Task: estimate the r²SCAN result for CaCuRuSi2 (space group I-4m2).
Answer: energy of formation -0.55 eV/atom

Task: estimate the PBEsol+D3(BJ) result for Mg4STe3 (space group Pmn21).
Answer: mean electron mass 0.19 m_e

Q: What does BEEF-vdW give for monoclinic Cd$_6$Se$_3$STe$_2$ (space group C2)?
A: The volume is 32.0 Å³/atom.

Task: estimate the GGA-PBEsol result for hexagonal ordered InGa$_{0.5}$Al$_{0.5}$O$_3$ (space group P$\bar{6}$m2).
Answer: lowest optical phonon at the zone centre (negative if imaginary) 87.41 cm⁻¹, mean electronic relative permittivity 4.231, mean lattice thermal conductivity at 300 K 21.80 W/(m K), lattice thermal conductivity across the c axis at 300 K 23.34 W/(m K), lattice thermal conductivity along the c axis at 300 K 18.71 W/(m K) and mean lattice thermal conductivity at 300 K with a single isotope of each element 21.88 W/(m K)

Q: What does MACE-MPA-0 (machine-learned potential) give for Sn4GeS5 (space group R-3m) (remark: without LO-TO splitting)?
A: The top optical phonon is 237 cm-1.

Q: What does r²SCAN give for body-centered cubic Ba (-3% biaxial strain in the (001) plane)?
A: The density of states within about 0.2 eV of the Fermi level is 1.251 states/eV per atom, the mean Fermi velocity is 3.930 10⁵ m/s, the Drude plasma energy (mean over directions) is 2.979 eV, the Drude plasma energy (in the basal plane) is 2.936 eV, the Drude plasma energy (along c) is 3.063 eV and the resistivity times mean free path, ρλ (mean over directions) is 24.21 10⁻¹⁶ Ω m².

Q: What does r2SCAN+D4 give for rhombohedral ordered In$_{0.6}$Ga$_{0.4}$P$_{0.8}$Sb$_{0.2}$ (space group R3m) (-0.8% biaxial strain in the (0001) plane)?
A: The energy relative to the unstrained cell is 1.418 meV/atom and the mean in-plane stress, positive in tension is -1.153 GPa.

Task: estimate the MN15-L result for AlB2-type MnB$_2$.
Answer: net moment 0.00 μB/atom
Experimentally, it has a saturation moment per atom of 0.0633 μB (AlB2 type).